Simulation summary

compound & space group & case & method & remark & result \\
\hline
amorphous In-Ga-Zn oxide (In:Ga:Zn = 2:1:1) & - & Ga atom (neighbours O at 1.79, 1.82 and 1.84 Å; H at 1.73 Å; nearest metal Zn at 3.15 Å; 1.73 Å from the defect) at an O vacancy holding one H (charge 0; as H on metal; the missing O was bonded to 2 In and 1 Ga; nearest metals In at 1.7 Å, Ga at 2.0 Å, In at 2.2 Å, Zn at 3.8 Å and In at 3.9 Å) & LAK on r²SCAN geometries & a learned potential made the glass; it may ionize in a larger cell; this form is never the stable one in HSE06 & s-projected atomic spin population (PAW sphere) 0.009 electrons; l = 1 projected spin population in the atom's PAW augmentation sphere 0.026 electrons; d component of the site-projected spin magnetisation (PAW sphere) 0.006 electrons \\
Hf at the Σ5 (001) twist grain boundary in bcc Mo & - & most stable site, one solute atom per 0.99 nm² & DFT-r2SCAN & - & minimum Hf-Mo distance from the solute 2.75 angstrom; Bader charge of the hafnium solute 1.29 e; Voronoi polyhedral volume of the Hf solute atom 18.3 Å3 \\
thermal ALD of Co on Co(0001) from Co(Me-amd)2, then N$_2$O & - & doses: 10 Pa for 2 s then 100 Pa for 10 s, with 5 s purges, Me-amd: N,N'-dimethylacetamidinate & a mean-field microkinetic model on RPBE//rev-vdW-DF2 (worse than guessing on published processes) & this model missed its lab check; the model has no sink for the precursor's carbon, so any that stays limits growth; saturation is unsure, as dense layers rebuild the surface; no growth of Co; that may be false, as this functional puts deposition too far uphill & net Co loading per cycle at T = 100 °C 0.00 atoms/nm²; net Co loading per cycle at T = 200 °C 0.00 atoms/nm²; net Co loading per cycle at T = 300 °C 0.00 atoms/nm²; net Co loading per cycle at T = 400 °C 0.00 atoms/nm² \\
amorphous 2:3:1 indium-gallium-zinc oxide & - & Zn atom (bonded to 3 O; to 4 O without the defect; 2.53 Å from the defect) at an O vacancy with one H 3.4 Å away (charge -1; as H on metal; the missing O was bonded to 2 In, 1 Ga and 1 Zn; the metals nearest to the vacant site are In at 1.5 Å, In at 1.8 Å, In at 2.6 Å, In at 2.8 Å and Ga at 3.4 Å) & DFT-r2SCAN & not checked against measurements; a learned potential made the glass; metals trap two of the electrons, and in HSE06 such forms are almost never as stable as charge +1; without the cell's charged background, about 0.2 eV higher per unit of positive charge; with the core hole its sign may differ & initial-state ΔBE(Zn 1s) vs. the Zn mean in the defect-free film 0.47 eV; initial-state Zn 1s core-level binding energy shift relative to the same atom in the defect-free structure 0.19 eV \\
β-Si$_3$N$_4$(0001) with 6.0 NH$_2$/nm² and 6.0 NH/nm² & - & band of the antisymmetric N-H stretch of weakly hydrogen-bonded NH2 bonded to Si (the lower in wavenumber of 2 such; 2 modes per cell) at the reacting site after the step N-H* + HfI4 → N-HfI3* + HI, cell area 1.5 nm² & DFT-PBEsol & the product may have lower forms & d$_{avg}$ of the bonds involved in the stretching mode 1.023 angstrom \\
corundum (Al$_2$O$_3$) & - & complex formed by an yttrium atom occupying an aluminum lattice site and a chlorine atom occupying an oxygen lattice site, charge 0, spin 1/2, about C1 symmetry, nucleus: Y with 8 O at 2.09 to 3.07 Å and 1 Cl at 2.44 Å, part of the defect and with the most spin & r²SCAN on HSE06 geometries & hardly checked against measurements for such a metal; this charge is never the stable one; the orbital term is left out, and may be large; the isotropic part lacks core polarization & isotropic part of the ⁸⁹Y hyperfine tensor -1.57 MHz; axial component b of the ⁸⁹Y hyperfine tensor (where A∥ = a + 2b) 3.88 MHz \\
Ru & Fm-3m & in shear on (111) along [11-2], other stresses relaxed & DFT-r2SCAN & past the first instability in r2SCAN & shear-induced dilatation at 10.5% shear strain 0.4 %; shear-induced dilatation at 14% shear strain 0.8 %; shear-induced dilatation at 17.5% shear strain 1.2 %; shear-induced dilatation at 21% shear strain 1.6 %; shear-induced dilatation at 24.5% shear strain 2.0 % \\
SiH$_3$SiHSiH$_3$ adsorption on the Ru/Si-terminated CsCl-type RuSi(110) surface bearing 12.3 F per nm² & - & surface cell area 0.97 nm² & rev-vdW-DF2 & the surface itself rearranges; the layer rearranges into a lower form than its reference; an adsorbed state may be short-lived; the layer has a lower arrangement that the search missed; may include a further rebuilding of the surface & shortest interfacial Si–Ru bond, adsorbate Si to surface Ru 2.47 angstrom; shortest interfacial H–Ru bond, adsorbate H to surface Ru 1.70 angstrom; r$_{max}$(Si–H), adsorbate-internal bonds 1.78 angstrom; longest Si–Si bond in the adsorbed species 2.40 angstrom \\
In-Ga-O in the amorphous phase (In:Ga at. ratio 2:1) & - & O atom (bonded to 2 In and 1 Ga; to 2 In and 2 Ga without the defect; 3.25 Å from the defect) at interstitial H (charge +1; as a hydroxyl; nearest metals In at 2.6 Å, Ga at 2.6 Å, In at 2.7 Å, In at 2.8 Å and In at 3.5 Å) & LAK on r²SCAN geometries & such values missed their lab check; a learned potential made the glass & ¹⁷O quadrupole coupling C_Q (eQV_zz/h) 3.12 MHz \\
bare rutile GeO2(110) & - & ordered monolayer of the carboxylic acid C7H6O2 (R-COOH → RCOO* + H*, R = phenyl, H* on a surface anion), 4.2 molecules per nm², 3 per cell & rev-vdW-DF2 & not checked against measurements; sensitive to the slab's thickness & energy of reaction per attached molecule starting from the unfunctionalised substrate and the gas (negative if downhill) -2.03 eV; grafting energy per unit area from the vapour onto the ungrafted surface (negative = favourable) -8.5 eV/nm² \\
second transition state in the aqueous cleavage of the Si-H bond of SiH3-H by F⁻ with NH4⁺ & - & 3 further explicit waters, etchant at 1 mol/L, its parts already together, associative path; at this point: Si-H breaks and H transfer & B3LYP-D4/C-PCM & - & interatomic distance r(Si-H) for the bond to the departing group 1.883 angstrom; unsigned wavenumber of the imaginary mode 700 1/cm \\
bare Cu2O(111) & - & etch step Br2(g) → 2 Br (each on 1 Cu), with the surface's Cu-Cu formed, and Cu-Cu and Cu-Cu parted (Br2 breaking its Br-Br bond), 1.24 nm² cell & r²SCAN+rVV10 & the surface is metastable, as it has a lower form & zero-point energy difference, product minus isolated reactants 0.03 eV \\
Ge(111) whose top-layer Ge atoms each carry one H & - & etch step (*Ge)SiF3 + F(g) → *Ge• + SiF4(g) (F• breaking the last Si-Ge back bond, from the Si side), 1.25 nm² surface cell & r²SCAN+rVV10 & this method missed its lab check on barriers; its electronic state is in doubt; no saddle was found; semilocal DFT tends to lower or remove radicals' barriers & highest overall barrier between any state and a later state, with the desorption step counted 0.20 eV \\
gas-phase formation of PtHF$_5$ and SiHCl$_2$F from PtF$_6$ and SiH$_2$Cl$_2$ via ligand exchange & - & - & ωB97X-D3(BJ) & - & internuclear separation of the reacting Pt–F bond in the first reactant 1.82 angstrom; Mayer bond order of the reacting Pt-F bond in the first reactant 0.93; Pt Hirshfeld charge (first reactant) 1.05 e; bond distance d(Si–H) (reactant 2, reacting bond) 1.47 angstrom; Mayer bond order (MBO) of the reactive Si–H bond in the second reactant 0.94; Si Hirshfeld charge (reactant 2) 0.35 e \\
SiO2 on Si3N4 & - & N atom (bonded to 2 Si at 1.67 to 1.73 Å and 1 Al at 1.85 Å; bonded to the added Al; 2.9 Å into the amorphous Si3N4 from the interface) at a Si dangling bond (backed by three N) with Al in place of the Si (charge -3; spin moment 1 μB; 2.1 Å into the amorphous Si3N4 from the interface) in a stack & DFT-HSE06 & one small model of the interface & ground-state IAO charge of N -1.15 e \\
Ga-Zn-O in the amorphous phase (Ga:Zn at. ratio 1:2) & - & 11 O atoms (those within 4 Å of the defect) at an O vacancy (charge +2; the missing O was bonded to 1 Ga and 2 Zn; nearest metals Zn at 2.3 Å, Zn at 2.6 Å, Ga at 2.9 Å, Zn at 3.1 Å and Zn at 3.1 Å) & DFT-r2SCAN & not checked against measurements; a learned potential made the glass; without the cell's charged background, about 0.2 eV higher per unit of positive charge & mean O 1s ΔBE (initial state, same atoms, defective minus defect-free) 0.11 eV \\